DFT results

r2SCAN predicts that NaTaN₂ (P2/c, No. 13) has a density ρ of 8.06 g/cm3 and an atomization energy per atom of 5.77 eV/atom. r2SCANh gives Cu₁₆Cd₈GeSi₈Te₇S₂₄ (Cm, No. 8) a density ρ of 4.79 g/cm3 and an E_hull (compound itself excluded from the hull) of 80 meV atom⁻¹. r2SCAN+rVV10 predicts that LiCa4B3N6 (Im-3m) has a density ρ of 2.68 g/cm3, an E_hull (compound itself excluded from the hull) of -47 meV atom⁻¹ and an atomization energy per atom of 5.54 eV/atom. Experiment gives it a density of 2.615 g/cm³ (cubic, X-ray density). r2SCAN predicts that triiron nitride (C222₁, No. 20) has a density ρ of 7.20 g/cm3, an E_hull (compound itself excluded from the hull) of 76 meV atom⁻¹, an atomization energy per atom of 4.71 eV/atom and a density of states at the Fermi level of 0.44 per eV per atom. Experiment gives Fe3N (P6322) a density of 7.353 g/cm³ (X-ray density). r2SCAN+U gives nickel(II) dichromate (C2/c, No. 15) a density ρ of 3.48 g/cm3 and an E_hull (compound itself excluded from the hull) of 20 meV atom⁻¹. r2SCAN gives Co₂NiGe₃ (Pnma, No. 62) a density ρ of 8.36 g/cm3, an E_hull (compound itself excluded from the hull) of 15 meV atom⁻¹, an atomization energy per atom of 4.43 eV/atom and a density of states at the Fermi level of 0.15 per eV per atom. r2SCAN predicts that Na₂Co₃Fe₃Se₆ (P3, No. 143) has a density ρ of 5.33 g/cm3, an E_hull (compound itself excluded from the hull) of 86 meV atom⁻¹ and an atomization energy per atom of 3.75 eV/atom. r2SCAN predicts that MgCo₂N₂ (P3̄m1, No. 164) has a density ρ of 6.21 g/cm3, an atomization energy per atom of 4.38 eV/atom and a density of states at the Fermi level of 0.201 per eV per atom. r2SCAN predicts that Na₂BaLa₂Ti₄O₁₃ (I4/mmm, No. 139) has a density ρ of 5.19 g/cm3, an E_hull (compound itself excluded from the hull) of 7 meV atom⁻¹ and an atomization energy per atom of 6.39 eV/atom. PBEsol predicts that BaNi₂P₄ (Cccm, No. 66) has a density ρ of 5.26 g/cm3, an E_hull (compound itself excluded from the hull) of 16 meV atom⁻¹ and a density of states at the Fermi level of 0.38 per eV per atom. r2SCAN gives Sr₃NTe (Pm3̄m, No. 221) a density ρ of 4.78 g/cm3, an E_hull (compound itself excluded from the hull) of 157 meV atom⁻¹, an atomization energy per atom of 3.56 eV/atom and a density of states at the Fermi level of 0.37 per eV per atom. r2SCAN gives Bi₅Nb₃O₁₆ (P2, No. 3) a density ρ of 7.71 g/cm3, an E_hull (compound itself excluded from the hull) of 7 meV atom⁻¹ and an atomization energy per atom of 5.17 eV/atom. r2SCAN+U predicts that CaPbV2O8 (Pnnm) has a density ρ of 4.48 g/cm3 and an E_hull (compound itself excluded from the hull) of 34 meV atom⁻¹. r2SCAN predicts that titanium(IV) oxide (C2/m, No. 12) has a density ρ of 3.77 g/cm3, an E_hull (compound itself excluded from the hull) of 21 meV atom⁻¹ and an atomization energy per atom of 6.76 eV/atom. When TiO2 (phase not stated) is measured, the cohesive energy is 435 kcal/mol. When TiO2 (rutile, P42/mnm) is measured, the density is 4.17 g/cm³ (given as specific gravity). r2SCAN predicts that MnFe6Si (Pm-3) has a density ρ of 7.34 g/cm3, an E_hull (compound itself excluded from the hull) of 126 meV atom⁻¹, an atomization energy per atom of 4.50 eV/atom and a density of states at the Fermi level of 0.82 per eV per atom. r2SCAN predicts that Fe₂Pd₅Pt₂ (C2/m, No. 12) has a density ρ of 13.10 g/cm3, an atomization energy per atom of 4.73 eV/atom and a density of states at the Fermi level of 0.65 per eV per atom.